Simulation summary

Within PBEsol, Ag substituting for Fe in bcc Fe (Im-3m) (1 in 32) (remark: doubtful) is found to have a M_tot per cell of 66.14 μ_B.

Fe on the Mn site in rutile manganese(II) fluoride (1 in 8) was studied in r2SCAN, where its M_tot per cell equals 1 μ_B and its maximum site-projected spin moment equals 4.215 μ_B.

P substituting for O (next to 1 Al and 2 Ga) in GaAlO3 (Cc) (1 in 24) was studied in PBEsol, where its M_tot per cell equals 1 μ_B and its maximum site-projected spin moment equals 0.338 μ_B.

A neutral Cl vacancy (site 2 of 2) in Na3Li3Cl4I2 (P2/m) (24-atom cell) was studied in PBEsol, where its M_tot per cell equals 0.998 μ_B and its maximum site-projected spin moment equals 0.027 μ_B.

A neutral interstitial H atom in silica (SiO2) (P3121, no. 152) (27-atom cell) was studied in PBE, where its M_tot per cell equals 1 μ_B and its maximum site-projected spin moment equals 0.072 μ_B.

Within LDA, Ga substituting for Cd in CdMnTi2O6 (Pc) (1 in 4) (remark: not the ground state; doubtful: the moment doesn't fit the electron count, so bands are partly filled on this k-mesh) is found to have a M_tot per cell of 19.95 μ_B and a maximum site-projected spin moment of 4.681 μ_B.

Within PBE, a neutral Ag-on-Al antisite in chalcopyrite AgAlS2 (I-42d) (32-atom cell) (remark: doubtful) is found to have a M_tot per cell of 0.248 μ_B and a maximum site-projected spin moment of 0.018 μ_B.

Within LDA, Zr on the vanadium site in K2MnV2O7 (P-421m, no. 113) (1 in 4) is found to have a M_tot per cell of 9 μ_B and a maximum site-projected spin moment of 4.394 μ_B.

Within PBEsol, N on the O site (4-fold site) in RhAlO3 (P63/mmc, no. 194) (5.56% N) is found to have a M_tot per cell of 0.997 μ_B and a maximum site-projected spin moment of 0.168 μ_B.

Ag on the Mn site in Cs2MnTe2 (C2/c, no. 15) (1 in 6) was studied in PBE, where its M_tot per cell equals 4 μ_B and its maximum site-projected spin moment equals 4.102 μ_B.

S on the Cl site in a sheet of cadmium chloride (CdCl2) (1 in 24) was studied in PBEsol, where its M_tot per cell equals 1 μ_B and its maximum site-projected spin moment equals 0.517 μ_B.

A neutral H interstitial in hexagonal La2O2S (P-3m1) (30-atom cell) was studied in LDA, where its M_tot per cell equals 1 μ_B and its maximum site-projected spin moment equals 0.218 μ_B.

Mn on the Si site (next to 4 Ge) in Ge2Si (C2/m, no. 12) (25% Mn) was studied in WC, where its M_tot per cell equals 3.046 μ_B and its maximum site-projected spin moment equals 3.182 μ_B.

Within PBEsol, a neutral C vacancy in 3C-SiC (F-43m) (54-atom cell) (remark: doubtful: the moment doesn't fit the electron count, so bands are partly filled on this k-mesh) is found to have a M_tot per cell of 0.563 μ_B and a maximum site-projected spin moment of 0.029 μ_B.

Within PBEsol, a neutral Cl vacancy (next to 8 Cl, 2 Lu and 1 Y) in YLuCl6 (P-6) (24-atom cell) (remark: doubtful: it relaxed to a cell whose proportions differ from the given one's by over 8%) is found to have a M_tot per cell of 1 μ_B and a maximum site-projected spin moment of 0.170 μ_B.

A neutral Mg vacancy in B1 magnesium oxide (32-atom cell) was studied in SCAN, where its M_tot per cell equals 2 μ_B and its maximum site-projected spin moment equals 0.179 μ_B.